HSEsol gives Sc9Bi3C2N (P-3m1) a D(E) averaged from about 0.4 eV below to about 0.4 eV above EF of 0.563 states/eV per atom and an excess enthalpy over a mechanical mixture of Pm-3m Sc3BiN and Pm-3m Sc3BiC of -1.029 meV/atom. hybrid DFT (HSE06) gives Rh6Sn6SbS5 (P1) (well-separated dopants) (remark: doubtful: it includes the strain energy of another functional's geometry) a pair binding energy (negative = bound) of -0.266 eV.